First-principles data

## Fe₂PtNi [Pmmm], -1.6% biaxial strain in the (010) plane
DFT-LDA results
magnetization M: 1.52 μB per atom

## Mg₂Ni₂Nb₂O₉ [P3̄c1]
r2SCAN meta-GGA results
magnetization M: 0.00 μB per atom